DFT results

r2SCAN meta-GGA predicts that TiHg [P4/mmm] has a density of states at the Fermi level of 0.67 per eV per atom. r2SCAN meta-GGA gives Ag2 Sn2 Sr3 [Pbcm] a density of states at the Fermi level of 0.047 per eV per atom. r2SCAN meta-GGA predicts that Al1 C2 Hf4 Sn1 [P-6m2] has a density of states at the Fermi level of 0.31 per eV per atom. r2SCAN meta-GGA gives Rh4ZnAl5 [P4/mmm] a density of states at the Fermi level of 0.30 per eV per atom. r2SCAN meta-GGA predicts that Co5 In1 La11 [C2/m] has a density of states at the Fermi level of 0.74 per eV per atom. r2SCAN meta-GGA gives Re2C [P63/mmc] a density of states at the Fermi level of 0.24 per eV per atom. r2SCAN meta-GGA predicts that Au6 Pd1 Pt1 [P4/mmm] has a density of states at the Fermi level of 0.37 per eV per atom. r2SCAN meta-GGA gives Ag4 Ga1 Mg3 [Immm] a density of states at the Fermi level of 0.27 per eV per atom.